First-principles data

WGeSi in I4mm by PET-OMAD-S (machine-learned potential) => minimum optical phonon frequency ω$_{min}$ at the Γ point (imaginary modes negative) 183.3 cm^-1
2H-WSe$_{2}$, -0.8% uniaxial strain along [1-100] by GFN1-xTB (tight binding) => minimum optical phonon frequency ω$_{min}$ at the Γ point (imaginary modes negative) 23.28 cm^-1
SnWO5 in Pmc21, +2% uniaxial strain along [001], other dimensions held by DFT-PBEsol => minimum optical phonon frequency ω$_{min}$ at the Γ point (imaginary modes negative) 37.09 cm^-1, average high-frequency dielectric constant 3.809, isotropically averaged refractive index n(λ → ∞) 1.952
TaMoN$_{2}$ in P4/mmm by PET-OMat-S (machine-learned potential) => minimum optical phonon frequency ω$_{min}$ at the Γ point (imaginary modes negative) -327.2 cm^-1
WC-type NbN in P$\bar{6}$m2, +1% uniaxial strain along [0001] by MACE-MPA-0 (machine-learned potential) => minimum optical phonon frequency ω$_{min}$ at the Γ point (imaginary modes negative) 515.8 cm^-1
ordered Sn$_{0.5}$Ge$_{0.5}$ in P6$_{3}$mc, -0.8% uniaxial strain along [11-20] by PET-OMat-S (machine-learned potential) => minimum optical phonon frequency ω$_{min}$ at the Γ point (imaginary modes negative) 31.72 cm^-1
RuAsN in Pmn21 by PET-OMat-S (machine-learned potential) => minimum optical phonon frequency ω$_{min}$ at the Γ point (imaginary modes negative) 148.9 cm^-1
ordered PdGe$_{0.25}$Si$_{0.75}$ in P2$_{1}$ by PET-OMat-S (machine-learned potential) => minimum optical phonon frequency ω$_{min}$ at the Γ point (imaginary modes negative) 70.47 cm^-1
Al$_{3}$SbAs$_{2}$ in P3m1, +6.75% shear strain between [11-20] and [1-100] by DFT (LDA) => minimum optical phonon frequency ω$_{min}$ at the Γ point (imaginary modes negative) 51.80 cm^-1
CdMg2Bi2 in P-3m1 by DFT-r2SCAN => minimum optical phonon frequency ω$_{min}$ at the Γ point (imaginary modes negative) 48.37 cm^-1
ZrTi$_{2}$ in P6/mmm by EAM (force field) => minimum optical phonon frequency ω$_{min}$ at the Γ point (imaginary modes negative) -65.04 cm^-1
Zn$_{2}$NCl in P3m1, +1% biaxial strain in the (0001) plane by DFT (LDA) => minimum optical phonon frequency ω$_{min}$ at the Γ point (imaginary modes negative) 76.69 cm^-1